AgNbSe2 (P63/mmc, no. 194) was studied in DFT (r2SCAN), where its magnetization M equals 0.00 Bohr magnetons per atom.

Within rev-vdW-DF2, TaI2F7 (C2/c) is found to have a magnetization M of 0.00 Bohr magnetons per atom.

Within r2SCAN+rVV10, KBr2Cl (P21/m, no. 11) is found to have a magnetization M of 0.00 Bohr magnetons per atom.

Ca2BCF3 (Cmce, no. 64) was studied in r2SCAN+rVV10, where its magnetization M equals 0.00 Bohr magnetons per atom.

YNbCo2Ge2Si2 (Immm) was studied in DFT (PBEsol), where its magnetization M equals 0.00 Bohr magnetons per atom.

LiZn2Cl5 (P21, no. 4) was studied in r2SCAN+rVV10, where its magnetization M equals 0.00 Bohr magnetons per atom.

NbPd2Pt (I4/mmm, no. 139) was studied in DFT (r2SCAN), where its magnetization M equals 0.00 Bohr magnetons per atom.

K2TiMoO6 (R3m, no. 160) was studied in DFT (r2SCAN), where its magnetization M equals 0.00 Bohr magnetons per atom.

Sb2O3 (P-3c1) was studied in r2SCAN+rVV10, where its magnetization M equals 0.00 Bohr magnetons per atom.

Within hybrid DFT (HSE06), CaAlSiH (P3m1, no. 156) is found to have a magnetization M of 0.00 Bohr magnetons per atom.

Within DFT (r2SCAN), NiPo (P63/mmc) is found to have a magnetization M of 0.00 Bohr magnetons per atom.

La3AgSnS7 (P63, no. 173) was studied in DFT (r2SCAN), where its magnetization M equals 0.00 Bohr magnetons per atom.

Within DFT (r2SCAN), K2SrMgI4Br2 (Cmc21) is found to have a magnetization M of 0.00 Bohr magnetons per atom.

fergusonite lanthanum niobate was studied in DFT (r2SCAN), where its magnetization M equals 0.00 Bohr magnetons per atom.

sodium hexafluoroaluminate (Na3AlF6) (C2/m, no. 12) was studied in r2SCAN+rVV10, where its magnetization M equals 0.00 Bohr magnetons per atom.

Within r2SCAN+rVV10, BaF6 (I41/amd, no. 141) is found to have a magnetization M of 0.00 Bohr magnetons per atom.

AlB2-type ScZn2 was studied in DFT (r2SCAN), where its magnetization M equals 0.00 Bohr magnetons per atom.

Within r2SCAN+rVV10, CsAlAs2O7 (P21/c, no. 14) is found to have a magnetization M of 0.00 Bohr magnetons per atom.

Within vdW-DF3-opt2, Cs5Ag3Cl4 (P-3m1, no. 164) is found to have a magnetization M of 0.00 Bohr magnetons per atom.

Within r2SCAN+U+rVV10, Cs2HgMnCl6 (Fm-3m, no. 225) is found to have a magnetization M of 0.00 Bohr magnetons per atom.

Within DFT (r2SCAN), Hf2Zr3Ir3S (P63/mcm) is found to have a magnetization M of 0.00 Bohr magnetons per atom.

Rb2NaScCl6 (Fm-3m, no. 225) was studied in r2SCAN+rVV10, where its magnetization M equals 0.00 Bohr magnetons per atom.

Within DFT (r2SCAN), trisodium phosphate (Na3PO4) (I-42m, no. 121) is found to have a magnetization M of 0.00 Bohr magnetons per atom.

Cs2SiAsP (C2/m, no. 12) was studied in r2SCAN+rVV10, where its magnetization M equals 0.00 Bohr magnetons per atom.

Within DFT (r2SCAN), CaMgAg (Pnma) is found to have a magnetization M of 0.00 Bohr magnetons per atom.

Within rev-vdW-DF2, GeBrF3 (I4mm, no. 107) is found to have a magnetization M of 0.00 Bohr magnetons per atom.

Within r2SCAN+rVV10, SnOsSe (Pmn21, no. 31) is found to have a magnetization M of 0.00 Bohr magnetons per atom.

CsOs3O9 (P6/mmm) was studied in DFT (r2SCAN), where its magnetization M equals 0.00 Bohr magnetons per atom.

Th3Pd4 (R-3, no. 148) was studied in DFT (r2SCAN), where its magnetization M equals 0.00 Bohr magnetons per atom.

Within DFT (r2SCAN), Zr2NH (P3m1, no. 156) is found to have a magnetization M of 0.00 Bohr magnetons per atom.

Within DFT (r2SCAN), Cs2Ta3ReO12 (R3m, no. 160) is found to have a magnetization M of 0.00 Bohr magnetons per atom.

Sn2TeCl2 (P-3m1) was studied in r2SCAN+rVV10, where its magnetization M equals 0.00 Bohr magnetons per atom.